## Mg1 Se2 (R-3m), neutral Mg antisite on the Se site, 24-site supercell
TPSSh results
remark: doubtful
calculated largest gap near EF: 0.421 eV
calculated HOMO-LUMO gap: 0.421 eV

## Mo2 Se3 Te5 W2 (P3m1), neutral Se vacancy (site 3 of 3), vs. pure elements, 36 atoms/cell
PET-OMAD-S (machine-learned potential) results
remark: doubtful: it includes the strain energy of another functional's geometry
formation energy E_f: 3.70 eV

## Te1 Y5 (P4/mmm), (110) facet, thickness t = 8.0 Å
N12 results
calculated band gap: 0.00 eV

## Ba1 Bi2 Li4 (R-3m), (10-10) facet, thickness t = 4.2 Å
hybrid DFT (HSE06) results
remark: doubtful: it includes the strain energy of another functional's geometry
γ_surf: 0.60 J/m²

## Ge11C (C2), Ga substituting for Ge (site 6 of 6), 1 in 22
hybrid DFT (HSE06) results
remark: doubtful: it includes the strain energy of another functional's geometry
substitution energy E_sub: 0.01 eV

## Cu1 F3, neutral Cu vacancy in a sheet, F-rich environment, 32 atoms per supercell
SevenNet-0 (machine-learned potential) results
formation energy E_f: 1.21 eV

## Ge1 O6 Sr1 Te1 (P312)
DFT (r2SCAN) results
calculated lowest direct bandgap: 4.170 eV

## S2 Si1 (P2_1/c)
r²SCAN+rVV10 results
calculated largest gap near EF: 3.381 eV
calculated HOMO-LUMO gap: 3.381 eV